At the DFT-PBEsol level, HfMo8Nb2 in C2/m, monoclinic shows an elastic Debye temperature of 404.9 K. At the PET-OMAD-S (machine-learned potential) level, Ca4GeTe4Se in I4 shows an elastic Debye temperature of 246.0 K. At the DFT-r2SCAN level, Br6InSnY in P312, trigonal shows an elastic Debye temperature of 102.2 K. According to DFT-PBEsol, Ba4GeBr4 in C2/m has an elastic Debye temperature of 125.6 K. At the PET-MAD-S 1.6 (machine-learned potential) level, Ag4Pt4Sc3Y in Cm, monoclinic shows an elastic Debye temperature of 216.1 K. At the DFT-PBEsol level, Na2HgSnSe4 in I-4 shows an elastic Debye temperature of 121.4 K. According to MACE-MPA-0 (machine-learned potential), Hf2La4O12Ti in R-3, rhombohedral has an elastic Debye temperature of 437.3 K. According to PET-MAD-S 1.6 (machine-learned potential), C4Hf2MoN4Ta2Zr3 in C2/m, monoclinic has an elastic Debye temperature of 534.0 K.